Calculated properties

Calculations on a Zr atom (in C6H18N3Zr; bonded to 3 N, and to 3 O of the surface) of the adsorbed product of the step O-H* + Zr(NMe2)4 → O-Zr(NMe2)3* + HNMe2 on hydroxylated (001) surface of monoclinic ZrO2 with 7.5 bridging OH groups per nm² (coverage 0.93 per nm²) with PBEsol ΔSCF on r2SCAN+rVV10 geometries (remark: its lab check passed, but had no case like this; the product may have lower forms; less sure for a transition metal in a compound) yield a ΔE_B(Zr 3d5/2) relative to the substrate line of -0.94 eV.